First-principles data

compound  space group  system  theory  remark  surface energy per unit area [J/m^2]
YScInAl  F-43m  (110) surface, 7.5 Å film  r2SCAN+SOC  -  1.10
InCu$_{2}$Sc$_{2}$(100) slab  P4/mbm, tetragonal  film thickness 14.3 Å  DFT (r2SCAN)  -  1.58
Sr$_{3}$SSe$_{2}$(11-20) slab  P-3m1, trigonal  film thickness 4.3 Å  PET-OMat-S+D3(BJ) (machine-learned potential)  -  0.80
BiGaSr(010) slab  Pnma, orthorhombic  film thickness 9.7 Å  DFT (r2SCAN)  -  0.65
CaY5Ru4  P4/mmm  (101) surface, 10.0 Å film  optB88-vdW  doubtful: it includes the strain energy of another functional's geometry  1.71
NbTi(001) slab  P4/nmm, tetragonal  film thickness 12.8 Å  PET-OMat-S (machine-learned potential)  -  1.45
MgHN  Ama2  (110) surface, 7.0 Å film  LAK  doubtful: it includes the strain energy of another functional's geometry  1.09
InGaAs$_{2}$(110) slab  Pmc2$_{1}$, orthorhombic  film thickness 7.2 Å  optB88-vdW  doubtful: it includes the strain energy of another functional's geometry  0.54